First-principles data

1. monoclinic zirconia, Te_O center, 3-fold Zr-coordinated O site, mean distance 2.09 Å, total magnetic moment 1 μB for q = +1 and 0 μB for q = 0: HISS (remark: it has rearranged away from the named sites; one charge is never the lowest (negative U); such values missed their lab check) relaxation energy (charge +1, from the geometry of charge 0) 1.03 eV, Huang Rhys factor (charge +1, from the geometry of charge 0) 36, effective phonon energy (charge +1, along the +1/0 configuration coordinate) 23 meV, relaxation energy (charge 0, from the geometry of charge +1) 1.20 eV, Huang Rhys factor (charge 0, from the geometry of charge +1) 41, effective phonon energy (charge 0, along the +1/0 configuration coordinate) 25 meV
2. diamond cubic silicon (space group Fd3̄m), W_Si center, net spin moment: 2 μB for charge 0, 1 μB for charge -1: DD-r2SCAN (remark: such values missed their lab check) relaxation energy (charge 0, from the geometry of charge -1) 0.05 eV, Huang Rhys factor (charge 0, from the geometry of charge -1) 1.5, effective phonon energy (charge 0, along the 0/-1 configuration coordinate) 35 meV, relaxation energy (charge -1, from the geometry of charge 0) 0.05 eV, Huang Rhys factor (charge -1, from the geometry of charge 0) 1.4, effective phonon energy (charge -1, along the 0/-1 configuration coordinate) 35 meV
3. wurtzite gallium nitride (space group P6₃mc), B_Ga-Va_Ga pair, total spin moment of 3 μB in the 0 charge state and 2 μB in the -1 charge state, with a metastable structure in the -1 charge state: HISS (remark: the spin is unsure; such values missed their lab check) relaxation energy (charge 0, from the geometry of charge -1) 0.69 eV, Huang Rhys factor (charge 0, from the geometry of charge -1) 16, effective phonon energy (charge 0, along the 0/-1 configuration coordinate) 37 meV, relaxation energy (charge -1, from the geometry of charge 0) 0.72 eV, Huang Rhys factor (charge -1, from the geometry of charge 0) 16, effective phonon energy (charge -1, along the 0/-1 configuration coordinate) 40 meV
4. monoclinic HfO2 (space group P21/c), interstitial O, net spin 0 μB at charge 0 and 1 μB at charge -1: HISS (remark: a lower electronic state was found; one charge is never the lowest (negative U); such values missed their lab check) relaxation energy (charge 0, from the geometry of charge -1) 3.46 eV
5. β-Si3N4 (space group P63/m), Sn on Si's site, net spin 0 μB at charge 0 and 1 μB at charge -1: DFT-r2SCAN (remark: one charge is never the lowest (negative U); such values missed their lab check) relaxation energy (charge 0, from the geometry of charge -1) 1.70 eV, Huang Rhys factor (charge 0, from the geometry of charge -1) 65, effective phonon energy (charge 0, along the 0/-1 configuration coordinate) 23 meV, effective phonon energy (charge -1, along the 0/-1 configuration coordinate) 24 meV, emission width at 0 K (hole capture at charge -1) 0.57 eV
6. alpha-quartz silica (space group P3₂21), Irᵢ center, total spin moment of 0 μB in the -1 charge state and 1 μB in the -2 charge state, with a metastable structure in the -2 charge state: DFT-r2SCAN (remark: one charge would lose its carrier to a band; from an extrapolated curve; such values missed their lab check) relaxation energy (charge -2, from the geometry of charge -1) 2.60 eV
7. 4H-SiC (space group P63mc), P on Si's site next to interstitial H, on the hexagonal site of Si, net spin 0 μB at charge +2 and 1 μB at charge +1, in a metastable form at charge +2: DD-r2SCAN (remark: one charge is never the lowest (negative U); the pair isn't bound at some charges; such values missed their lab check) relaxation energy (charge +2, from the geometry of charge +1) 1.37 eV
8. IGZO (space group P2/m), P_O center, ordered-cation model, O site with local environment In×3, Zn×1, mean 2.12 Å, N↑ − N↓ equivalent to 1 μB at q = +4 and 0 μB at q = +3: DD-r2SCAN (remark: it has rearranged away from the named sites; one charge is never the lowest (negative U); an unsure charge correction; such values missed their lab check) relaxation energy (charge +4, from the geometry of charge +3) 1.36 eV, relaxation energy (charge +3, from the geometry of charge +4) 1.08 eV
9. alpha-Al2O3 (space group R-3c), Cr on Al's site, net spin 4 μB at charge -1 and 5 μB at charge -2: HISS (remark: such values missed their lab check) relaxation energy (charge -1, from the geometry of charge -2) 1.88 eV, Huang Rhys factor (charge -1, from the geometry of charge -2) 41, effective phonon energy (charge -1, along the -1/-2 configuration coordinate) 39 meV, relaxation energy (charge -2, from the geometry of charge -1) 1.88 eV, Huang Rhys factor (charge -2, from the geometry of charge -1) 51, effective phonon energy (charge -2, along the -1/-2 configuration coordinate) 32 meV
10. monoclinic gallium oxide, As_O center, O site type: 3 × Ga at mean 1.91 Å, spin polarization 0 μB at q = +1 and 1 μB at q = 0, metastable minimum used for q = +1: HISS (remark: a lower electronic state was found; one charge is never the lowest (negative U); such values missed their lab check) relaxation energy (charge +1, from the geometry of charge 0) 1.91 eV